Calculated properties

We ran r2SCAN on thortveitite-type lutetium disilicate and found that its bulk modulus is 160 GPa.